Crystal & Theory & Remark & Result & observed \\
\hline
Ba0.5Sr0.5Hf0.25Sn0.75O3/SrSn0.75Ti0.25O3 on SrSn0.75Ti0.25O3(001) & a dielectric-dependent hybrid with spin–orbit coupling & this method failed a lab check: barrier for electrons & E_c(SrSn0.75Ti0.25O3) - E_c(Ba0.5Sr0.5Hf0.25Sn0.75O3) 0.168 eV & - \\
Ga0.5In0.5P–Al0.75In0.25P heterointerface, (001) orientation, at the in-plane lattice constant of Ga0.5In0.5P & HSE06 with spin–orbit coupling & - & E_c(Al0.75In0.25P) - E_c(Ga0.5In0.5P) -0.224 eV; E_v(Ga0.5In0.5P) - E_v(Al0.75In0.25P) 0.320 eV; theoretical band gap of Ga0.5In0.5P 1.936 eV; theoretical band gap of Al0.75In0.25P 2.032 eV & - \\
Si0.46875Ge0.53125/Si0.8125Ge0.1875 on Si0.8125Ge0.1875(110) & HSE06 with spin–orbit coupling & - & E_c(Si0.8125Ge0.1875) - E_c(Si0.46875Ge0.53125) -0.110 eV; E_v(Si0.46875Ge0.53125) - E_v(Si0.8125Ge0.1875) 0.366 eV; theoretical band gap of Si0.46875Ge0.53125 0.798 eV; theoretical band gap of Si0.8125Ge0.1875 1.055 eV & - \\
Pb0.5Sr0.5GeO3–SrTiO3 heterointerface, (001) orientation, at the in-plane lattice constant of Pb0.5Sr0.5GeO3 & a dielectric-dependent hybrid with spin–orbit coupling & this method failed a lab check: barrier for electrons & E_c(SrTiO3) - E_c(Pb0.5Sr0.5GeO3) 1.626 eV & - \\
GaSb/AlSb on GaSb(110) & HSE06 with spin–orbit coupling & - & E_c(AlSb) - E_c(GaSb) 0.417 eV; E_v(GaSb) - E_v(AlSb) 0.422 eV; theoretical band gap of GaSb 0.593 eV; theoretical band gap of AlSb 1.433 eV & the interface of GaSb with AlSb: conduction band offset = 0.5 eV (in size, superlattice, photoemission), valence band offset = 0.39 eV (in size, (100) face, AlSb on GaSb(100), photoemission) \\
MgTe0.4375Se0.5625–Mg0.1875Cd0.8125Se heterointerface, (001) orientation, at the in-plane lattice constant of ZnTe & HSE06 with spin–orbit coupling & - & E_c(Mg0.1875Cd0.8125Se) - E_c(MgTe0.4375Se0.5625) -1.223 eV; E_v(MgTe0.4375Se0.5625) - E_v(Mg0.1875Cd0.8125Se) 0.128 eV; theoretical band gap of MgTe0.4375Se0.5625 2.835 eV; theoretical band gap of Mg0.1875Cd0.8125Se 1.740 eV & - \\
In0.1875Al0.25Ga0.5625N–GaN heterointerface, (0001) orientation, at the in-plane lattice constant of GaN & HSE06 with spin–orbit coupling & - & E_c(GaN) - E_c(In0.1875Al0.25Ga0.5625N) 0.218 eV; theoretical band gap of In0.1875Al0.25Ga0.5625N 3.034 eV; theoretical band gap of GaN 3.223 eV & - \\
MgTe–Cd0.875Hg0.125Te heterointerface, (001) orientation, at the in-plane lattice constant of CdTe & HSE06 with spin–orbit coupling & - & E_c(Cd0.875Hg0.125Te) - E_c(MgTe) -1.196 eV; E_v(MgTe) - E_v(Cd0.875Hg0.125Te) -0.726 eV; theoretical band gap of MgTe 2.935 eV; theoretical band gap of Cd0.875Hg0.125Te 1.013 eV & - \\
Ga0.25Al0.75Sb–InAs heterointerface, (001) orientation, at the in-plane lattice constant of GaSb & HSE06 with spin–orbit coupling & - & E_c(InAs) - E_c(Ga0.25Al0.75Sb) -1.387 eV; E_v(Ga0.25Al0.75Sb) - E_v(InAs) 0.299 eV; theoretical band gap of Ga0.25Al0.75Sb 1.350 eV; theoretical band gap of InAs 0.263 eV & - \\
CdSe0.25S0.75–MgTe0.125Se0.875 heterointerface, (001) orientation, at the in-plane lattice constant of InP & HSE06 with spin–orbit coupling & - & E_c(MgTe0.125Se0.875) - E_c(CdSe0.25S0.75) 1.242 eV; E_v(CdSe0.25S0.75) - E_v(MgTe0.125Se0.875) -0.050 eV; theoretical band gap of CdSe0.25S0.75 1.848 eV; theoretical band gap of MgTe0.125Se0.875 3.040 eV & - \\
GaSb–AlSb0.875As0.125 heterointerface, (110) orientation, at the in-plane lattice constant of GaSb & HSE06 with spin–orbit coupling & - & E_c(AlSb0.875As0.125) - E_c(GaSb) 0.404 eV; E_v(GaSb) - E_v(AlSb0.875As0.125) 0.520 eV; theoretical band gap of GaSb 0.593 eV; theoretical band gap of AlSb0.875As0.125 1.517 eV & - \\
Ba0.5Sr0.5TiO3/PbSn0.25Ti0.75O3 on PbSn0.25Ti0.75O3(001) & a dielectric-dependent hybrid with spin–orbit coupling & this method failed a lab check: barrier for electrons & E_c(PbSn0.25Ti0.75O3) - E_c(Ba0.5Sr0.5TiO3) -0.048 eV & - \\
ZnSe0.75S0.25–Zn0.875Cd0.125S0.0625Se0.9375 heterointerface, (110) orientation, at the in-plane lattice constant of GaAs & HSE06 with spin–orbit coupling & - & E_c(Zn0.875Cd0.125S0.0625Se0.9375) - E_c(ZnSe0.75S0.25) -0.068 eV; E_v(ZnSe0.75S0.25) - E_v(Zn0.875Cd0.125S0.0625Se0.9375) -0.123 eV; theoretical band gap of ZnSe0.75S0.25 2.367 eV; theoretical band gap of Zn0.875Cd0.125S0.0625Se0.9375 2.176 eV & - \\
Ga0.5625Al0.4375P–AlP0.9375As0.0625 heterointerface, (001) orientation, at the in-plane lattice constant of GaP & HSE06 with spin–orbit coupling & - & E_c(AlP0.9375As0.0625) - E_c(Ga0.5625Al0.4375P) -0.355 eV; E_v(Ga0.5625Al0.4375P) - E_v(AlP0.9375As0.0625) 0.275 eV; theoretical band gap of Ga0.5625Al0.4375P 2.216 eV; theoretical band gap of AlP0.9375As0.0625 2.135 eV & - \\
In0.5625Ga0.4375As0.1875Sb0.8125–InSb0.4375As0.5625 heterointerface, (001) orientation, at the in-plane lattice constant of In0.375Ga0.625Sb & HSE06 with spin–orbit coupling & a layer has next to no gap & E_c(InSb0.4375As0.5625) - E_c(In0.5625Ga0.4375As0.1875Sb0.8125) -0.303 eV; E_v(In0.5625Ga0.4375As0.1875Sb0.8125) - E_v(InSb0.4375As0.5625) 0.174 eV; theoretical band gap of In0.5625Ga0.4375As0.1875Sb0.8125 0.157 eV; theoretical band gap of InSb0.4375As0.5625 0.029 eV & - \\
SrTi0.5Zr0.5O3–PbSnO3 heterointerface, (001) orientation, at the in-plane lattice constant of PbSnO3 & a dielectric-dependent hybrid with spin–orbit coupling & this method failed a lab check: barrier for electrons & E_c(PbSnO3) - E_c(SrTi0.5Zr0.5O3) -0.705 eV & - \\